| crystal | space group | system | theory | remark | specific surface energy [J m-2] | experiment |
|---|---|---|---|---|---|---|
| tantalum mononitride (TaN) | No. 189 | (10-10)-oriented surface, film thickness 12.0 Å | GGA-PBEsol | - | 2.98 | - |
| hexagonal gallium(III) nitride(10-10) slab | - | film thickness 8.3 Å | r²SCAN+D4 | doubtful: it includes the strain energy of another functional's geometry | 2.08 | - |
| indium gallium zinc oxide (InGaZnO$_{4}$) | No. 160 | (11-20)-oriented surface, film thickness 8.4 Å | GGA-PBE | - | 0.97 | - |
| In$_{3}$GaN$_{4}$(010) slab | No. 8 | film thickness 5.2 Å | GGA-PBEsol | - | 1.50 | - |
| TaNbRu$_{2}$(110) slab | No. 123 | film thickness 8.6 Å | PET-MAD-S 1.6 (machine-learned potential) | - | 2.63 | - |
| rock-salt SrO | Fm-3m | (001) surface, 10.3 Å film | GGA-PBEsol | - | 0.57 | - |
| V$_{2}$CrFe(110) slab | No. 123 | film thickness 6.0 Å | SevenNet-l3i5 (machine-learned potential) | - | 2.70 | - |
| Pb$_{3}$HgSeTe$_{3}$(010) slab | No. 38 | film thickness 6.1 Å | MACE-MPA-0 (machine-learned potential) | - | 0.27 | - |
| AgCuAl$_{2}$(100) slab | No. 44 | film thickness 8.7 Å | r²SCAN | doubtful: it includes the strain energy of another functional's geometry | 1.07 | - |
| LiAg$_{3}$Br$_{4}$(010) slab | No. 12 | film thickness 10.2 Å | GGA-PBE | - | 0.20 | - |
| silicon dioxide (SiO$_{2}$) | No. 33 | (010)-oriented surface, film thickness 14.2 Å | GGA-PBE | - | 1.85 | SiO2 (phase not stated): mean surface energy 0.287 J/m² |
| GaAl$_{5}$P$_{2}$As$_{4}$(010) slab | No. 8 | film thickness 18.0 Å | MACE-MPA-0+D3(BJ) (machine-learned potential) | - | 1.00 | - |